carbon-depositing step CHC(C)C* → CHCC* + C* on the (101̄5) face of ruthenium by harmonic transition-state theory on RPBE//rev-vdW-DF2 => log10 k_fwd (s⁻¹) at 200 °C 6.6, log10 k_fwd (s⁻¹) at 300 °C 7.8, log10 k_fwd (s⁻¹) at 400 °C 8.6, log10 of the reverse rate constant in s⁻¹ at 300 °C, per site at unit coverages -3.4
the reaction MoOCl2* → MoOCl* + Cl* on Mo(321) by harmonic transition-state theory on optB88-vdW//rev-vdW-DF2 (remark: the same calculation in rev-vdW-DF2 missed its lab check on barriers; no saddle, as the path falls straight to the products) => log10 k_fwd (s⁻¹) at 200 °C 13.0, log10 k_fwd (s⁻¹) at 300 °C 13.1, log10 k_fwd (s⁻¹) at 400 °C 13.1, log10 of the reverse rate constant in s⁻¹ at 300 °C, per site at unit coverages 6.6